Computed values

Q: What does HISS give for a (001) slab of monoclinic Ti2Fe3Pt4 [C2/m] (15.3 Å thin film)?
A: The density of states N(E) averaged over approximately E_F ± 0.2 eV is 0.308 states/eV per atom, the spin polarisation near the Fermi level is 5.26 % and the highest spin magnetic moment among all atomic sites is 3.574 μ_B.

Q: What does WC give for the (110) surface of Ca2RuRhO6 [C2/m] (11.9 Å film)?
A: The density of states N(E) averaged over approximately E_F ± 0.2 eV is 0.633 states/eV per atom, the spin polarisation near the Fermi level is -0.88 % and the highest spin magnetic moment among all atomic sites is 0.524 μ_B.

Task: estimate the r2SCAN+D3(BJ) result for monoclinic Pt3TeS5 [Cm].
Answer: a-axis length 12.15 Å, lattice constant b 3.628 Å, lattice constant c 8.205 Å, density 8.123 g/cm3, average distance from each atom to its closest neighbor 2.413 Å and lattice angle β of the conventional cell 99.14 °

Q: What does DFT (r2SCAN) give for the point defect Rh_Cu in 3R-LaCuO2 (1/8 substitution)?
A: The substitutional energy is 1.61 eV.